| crystal | symmetry | system | functional | remark | result |
|---|---|---|---|---|---|
| Ti4PN2S | P-6m2 | - | SCAN | - | calculated E_gap 0.0 eV |
| YZnSn2 | P4/nmm | +1% (001) biaxial strain | r²SCAN | - | lattice strain Δd/d0 of the (001) planes -0.901 % |
| Y2ZnAl | Imm2 | - | SCAN | - | density of states within about 0.2 eV of the Fermi energy 0.782 states/eV per atom; Fermi velocity averaged over the Fermi surface 2.969 10⁵ m/s |
| ε-Au3In | - | -2% strain applied along the [001] axis | r²SCAN | without LO-TO splitting | ω_max(Γ) 152 cm^-1 |